At the r2SCAN+rVV10//rev-vdW-DF2 level, an adlayer of cod on Rh(211) (1.07 nm² cell, cod: 1,5-cyclooctadiene) (remark: not checked against measurements; the slab's lower magnetic state isn't used) shows an average adsorption energy per adsorbate at a coverage of 0.9 nm⁻² (negative if bound) of -3.17 eV, an average adsorption energy per adsorbate at a coverage of 1.9 nm⁻² (negative if bound) of -2.96 eV and an average adsorption energy per adsorbate at a coverage of 2.8 nm⁻² (negative if bound) of -2.44 eV. According to r2SCAN+rVV10, hydroxylated α-Al2O3(0001) with 15.3 bridging OH/nm², after adsorption of 5.8 HF/nm² (lateral cell area of 1.37 nm²) (remark: a rebuilt layer, which a real surface needn't reach; from a provisional projection) has a bond-averaged H-O ICOHP for added H atoms with O coordination number 1 of -9.20 eV and an ICOBI_avg (H–O) for added H with 1 H–O bonds of 0.77. At the ωB97M-V/SMD//B3LYP-D4 with 12 explicit outer waters level, the aqueous equilibrium [Zn(H2O)6]²⁺ + C10H12N2O8⁴⁻ ⇌ [Zn(C10H12N2O8)]²⁻ + 6 H2O (ligand, in any protonation state: ethylenediaminetetraacetate) (remark: this method missed its lab check; the method's mean absolute error on like measurements is 1.8 log units) shows a decadic logarithm of the complexation constant at 25 °C of 30.1 and a standard reaction Gibbs energy at 25 °C of -171.9 kJ mol⁻¹. At the B2GP-PLYP-D3(BJ)//ωB97X-D3(BJ) level, the gas-phase dissociation TiEtCl3 → TiCl3 + C2H5 (remark: not checked against measurements) shows a ΔE_diss(0 K) of 2.24 eV.